Simulation summary

According to LDA, GaHF2 (P4/mmm) has a formation energy of -1.84 eV/atom.
According to PBE, Ti3P2S3 (P-62m) has a formation energy of -0.90 eV/atom.